Computed values

Q: What does rev-vdW-DF2//r2SCAN+rVV10 give for Si<sub>2</sub>H<sub>6</sub> on Si<sub>0.5</sub>Ge<sub>0.5</sub>(100)-(2×1):Cl, one Cl on every dimer atom (coverage 0.82 per nm², intact) (remark: not checked against measurements; one random arrangement of the alloy; at best metastable, as a reacted form is lower in r2SCAN+rVV10)?
A: The adsorption energy E<sub>ads</sub> (negative = exothermic) is -0.22 eV.

Q: What does ωB97M-V//r2SCAN+rVV10 give for SiCl<sub>4</sub> adsorbed on the hydroxylated (-111) surface of monoclinic HfO<sub>2</sub> carrying 2.3 terminal OH, 2.3 bridging OH and 2.3 H<sub>2</sub>O per nm² (coverage 0.76 per nm², intact) (remark: not checked against measurements; at best metastable, as a reacted form is lower in r2SCAN+rVV10; a bond of the surface opens)?
A: The adsorption energy E<sub>ads</sub> (negative = exothermic) is -1.60 eV.

Q: What does r2SCAN+rVV10 give for SiH(NMe2)3 adsorbed on Si(100)-(2×1), with one OH and one H on each dimer, and every OH on the same side of the row (coverage 0.85 per nm², intact) (remark: not checked against measurements)?
A: The adsorption energy E<sub>ads</sub> (negative = exothermic) is -0.82 eV.

Q: What does rev-vdW-DF2 give for Ru(cymene)(chd) adsorbed on Ru(0001) precovered with 5.0 H per nm² (1.59 nm² cell, chd: 1,3-cyclohexadiene, cymene: p-cymene) (remark: this method missed its lab check on clean surfaces; the search may have missed a lower arrangement of the layer)?
A: The E<sub>ads</sub> (negative if bound) is -1.72 eV and the adsorption energy difference from the bare surface (positive if weaker) is 0.12 eV.

Q: What does r2SCAN+rVV10//rev-vdW-DF2 give for BI<sub>3</sub> on B/Mo(110) at an B precoverage of 23.2 atoms/nm² (1.12 nm² cell) (remark: the same calculation in rev-vdW-DF2 missed its lab check on clean surfaces; an adsorbed state may be short-lived)?
A: The E<sub>ads</sub> (negative if bound) is -1.72 eV.

Task: estimate the HSE06-D3//r2SCAN+rVV10 result for SiH<sub>4</sub> adsorbed on α-cristobalite SiO<sub>2</sub>(101) with 4.9 OCH<sub>3</sub> per nm² (coverage 0.61 per nm², intact) (remark: not checked against measurements).
Answer: adsorption energy E<sub>ads</sub> (negative = exothermic) -0.28 eV

Q: What does rev-vdW-DF2 give for TiI4 adsorbed on C54-TiSi2(111) with Si termination (remark: this method missed its lab check; some starts fell apart, so it may be short-lived)?
A: The E<sub>ads</sub> (negative if bound) is -1.50 eV and the E<sub>form</sub> (ref. Ti(s), HI(g), H<sub>2</sub>(g)) is -5.99 eV.

Task: estimate the r2SCAN+rVV10 result for Zr(NEtMe)4 adsorbed on bare W(110) (coverage 0.67 per nm², intact) (remark: this method missed its lab check).
Answer: adsorption energy E<sub>ads</sub> (negative = exothermic) -4.00 eV

Task: estimate the rev-vdW-DF2//r2SCAN+rVV10 result for AlEt3 adsorbed on bare α-Al2O3(0001) (coverage 0.73 per nm², intact) (remark: not checked against measurements; counts from the monomer, though the vapour can be largely dimers; at best metastable, as a reacted form is lower in r2SCAN+rVV10).
Answer: adsorption energy E<sub>ads</sub> (negative = exothermic) -2.56 eV

Task: estimate the vdW-DF2 result for H<sub>2</sub>O(ads) on bare cubic-phase TaN(100), distorted (coverage 0.65 per nm², intact) (remark: the same calculation in r2SCAN+rVV10 missed its lab check; the thin slab distorts; the surface is metastable, as it has a lower form; at best metastable, as a reacted form is lower in r2SCAN+rVV10).
Answer: adsorption energy E<sub>ads</sub> (negative = exothermic) -0.83 eV

Q: What does optB88-vdW//rev-vdW-DF2 give for H2 adsorbed on Rh(111) precovered with 3.0 PF3 per nm² (1.01 nm² cell) (remark: the same calculation in rev-vdW-DF2 missed its lab check on clean surfaces; it may split as it lands)?
A: The E<sub>ads</sub> (negative if bound) is -0.40 eV and the adsorption energy difference from the bare surface (positive if weaker) is -0.01 eV.

Task: estimate the rev-vdW-DF2//r2SCAN+rVV10 result for atomic F adsorbed on bare diamond(100), with symmetric dimers (2×1) (coverage 0.99 per nm²) (remark: the same calculation in r2SCAN+rVV10 missed its lab check).
Answer: adsorption energy E<sub>ads</sub> (negative = exothermic) -4.48 eV and adsorption energy with respect to 1/2 F<sub>2</sub>(g) -3.30 eV

Task: estimate the RPA+rSE@PBEsol//r2SCAN+rVV10 result for adsorbed MoOCl<sub>4</sub> on hydroxylated anatase-TiO<sub>2</sub>(001), 4.7 terminal OH/nm² (coverage 0.78 per nm², intact) (remark: not checked against measurements; the real surface's reconstruction is left out).
Answer: adsorption energy E<sub>ads</sub> (negative = exothermic) -1.25 eV

Q: What does rev-vdW-DF2//r2SCAN+rVV10 give for CHF<sub>3</sub> on the wurtzite ZnO(10-10) facet, hydroxylated with 3.0 terminal and 3.0 bridging OH per nm² and carrying 3.0 H<sub>2</sub>O per nm² (coverage 0.75 per nm², intact) (remark: not checked against measurements)?
A: The adsorption energy E<sub>ads</sub> (negative = exothermic) is -0.25 eV.

Task: estimate the RPBE-D3//r2SCAN+rVV10 result for Hf(NMe2)4 adsorbed on bare monoclinic ZrO2(-111) (coverage 0.75 per nm², intact) (remark: not checked against measurements).
Answer: adsorption energy E<sub>ads</sub> (negative = exothermic) -2.98 eV

Task: estimate the optB88-vdW//rev-vdW-DF2 result for SiO/Ir(111) (remark: the same calculation in rev-vdW-DF2 missed its lab check).
Answer: E<sub>ads</sub> (negative if bound) -2.85 eV and formation energy relative to H<sub>2</sub>O(g), SiH<sub>4</sub>(g) and H<sub>2</sub>(g) -1.62 eV